Simulation summary

formula  space group  system  theory  remark  result
Ga5PtSc3  P-62m  (10-10) slab, 11.4 Å thin film  DFT (PBEsol)  -  E_vac − EF 3.78 eV
Ga4Au6Sr  P-6m2  neutral Vac_Ga center (8-fold site), 33 atoms/cell  HSE06 hybrid DFT  -  N(E) within ~0.4 eV of EF 0.301 states/eV per atom
MnCo3Ga2  Cmmm  -  r2SCAN meta-GGA  -  N(E) within ~0.4 eV of EF 0.675 states/eV per atom; spin polarization P close to the Fermi level -6.75 %; largest local magnetic moment (spin contribution) 3.361 μB
Ba4O3  P-43m  Cs_Ba center, sublattice concentration 1/16  DFT (PBEsol)  -  substitutional energy 1.17 eV
Zr4N5  C2/m  (001) surface, 6.8 Å film  DFT (PBEsol)  -  surface energy σ 1.38 J/m²
Cd2Pb2S3Te  Cm  (010) slab, 4.1 Å thin film  GAM  doubtful: it includes the strain energy of another functional's geometry  surface energy σ 0.06 J/m²
Sn2Mg  C2/m  (001) slab, 8.6 Å thin film  r2SCAN meta-GGA  -  N(E) within ~0.2 eV of EF 0.266 states/eV per atom
SnHgPb2Te4  P2/m  -  PET-MAD-S 1.6 (machine-learned potential)  -  cell volume per atom 32.8 Å3/atom
alpha-Li2O  -  (311) slab, 13.8 Å thin film  r²SCAN+D3(BJ)-ATM  -  computed direct gap Eg,dir 3.277 eV
Zn2AuY3  P4/mmm  (110) slab, 7.5 Å thin film  DFT (PBEsol)  -  surface energy σ 1.19 J/m²
Zr4N3  I4/mmm  (100) surface, 9.1 Å film  DFT-LDA  doubtful: it includes the strain energy of another functional's geometry  surface energy σ 1.96 J/m²
Y2CuAl7  P4mm  neutral Al vacancy (site 2 of 5), 30-atom cell, from the pure elements  HSE06 hybrid DFT  doubtful: it includes the strain energy of another functional's geometry  ΔEf 0.17 eV